DFT results

| crystal | symmetry | theory | total magnetic moment per atom [μ_B/atom] |
|---|---|---|---|
| AgSbTeS | C2/m | vdW-DF3-opt2 | 0.00 |